First-principles data

* monoclinic CrCl3: rev-vdW-DF2 mean spacing of neighbouring layers 5.734 Å
* SnGe5N8 in Pm: GGA-PBEsol conduction-band effective mass 0.22 m₀